First-principles data

Within revTPSS, palmierite-type K2PbMo2O8 is found to have a theoretical band gap of 3.44 eV.

Within HSE06 hybrid DFT, Zn8SSe2Te5 [Pmm2] is found to have a theoretical band gap of 1.69 eV.

InB3N2As2 [P-6m2] was studied in vdW-DF3-opt1, where its theoretical band gap equals 0.00 eV.

SrCaN4 [C2] (at p = 4 GPa) was studied in HSE06 hybrid DFT, where its theoretical band gap equals 0.00 eV.

CsZn4Sb2As [P4/mmm] was studied in MS0, where its theoretical band gap equals 0.00 eV.

trirutile-type nickel tantalate was studied in PBEsol+U, where its theoretical band gap equals 2.67 eV.

C5FeO5 [C2/c] ((001)-plane biaxial strain: +1%) was studied in HISS, where its theoretical band gap equals 5.44 eV.

NiCo3Ge3Si [R3] ((10-10)-plane biaxial strain: -1.6%) was studied in r2SCAN meta-GGA, where its theoretical band gap equals 0.00 eV.